DFT (LDA) gives rhombohedral GeSb2Te4 in R-3m a DOS near E_F (about ±0.2 eV) of 0.329 states/eV per atom.